{"formula": "Ta3MoSi4 (tantalum molybdenum silicide)", "sg": "No. 6", "xc": "SCAN", "remark": "doubtful: it includes the strain energy of another functional's geometry", "formation energy [eV/atom]": -0.3}
{"formula": "α-Ti3C2Si", "case": "biaxial ε∥ = -0.75%, (11-20) plane", "xc": "PBE", "unit cell dimension a [Å]": 3.059, "cell parameter along the c axis [Å]": 17.59, "crystallographic density Dx [g/cm^3]": 4.532, "average nearest-neighbour interatomic distance [Å]": 2.197, "shortest C–neighbor distance in the first coordination shell [Å]": 2.081, "d_max from C to its first coordination shell [Å]": 2.187, "observed": "unstrained Ti3C2Si (312 MAX phase, P63/mmc): a = 3.067, c = 17.671 Å; unstrained Ti3C2Si (P63/mmc): density 4.51 g/cm³ (ceramic, bulk density, near fully dense, minor TiC and TiSi2, immersion)"}
{"formula": "Na2VCS", "sg": "No. 187", "xc": "r2SCAN", "near-Fermi-level density of states (DOS, window half-width ≈ 0.2 eV) [states/eV per atom]": 0.553, "spin polarisation near the Fermi level [%]": 35.56, "largest local magnetic moment (spin contribution) [Bohr magnetons]": 1.026}
{"formula": "lithium nickel dioxide", "sg": "No. 123", "case": "biaxial ε∥ = +1.5%, (110) plane", "xc": "PBE", "unit cell dimension a [Å]": 2.901, "cell parameter along the c axis [Å]": 3.894, "crystallographic density Dx [g/cm^3]": 4.950, "average nearest-neighbour interatomic distance [Å]": 1.947, "shortest Li–neighbor distance in the first coordination shell [Å]": 1.947, "d_max from Li to its first coordination shell [Å]": 2.079, "observed": "unstrained LiNiO2 (R-3m): density 4.8 g/cm³"}